DFT results

Crystal; Space group; Method; Remark; Energy of formation [eV per atom]
Ti3ZnCo2; P4/mmm; BLYP; doubtful: it includes the strain energy of another functional's geometry; -0.30
Be2AgGaSe4; I-42m; r²SCAN; -; -0.68
tetragonal AgCuZnGeTe4; #82; MACE-MPA-0 (machine-learned potential); -; -0.20
tetragonal MoRuAl; #107; PET-MAD-S 1.6 (machine-learned potential); -; -0.34
rhombohedral CdTlF6; #148; GGA-PBEsol; -; -1.63
hexagonal Zr3Ru2NiGa3; #189; LDA; doubtful: it includes the strain energy of another functional's geometry; -0.64
cubic Ni4Al3In5; #215; MS1; -; -0.23
monoclinic Pb2CdO2Cl2; #12; rVV10; -; -1.37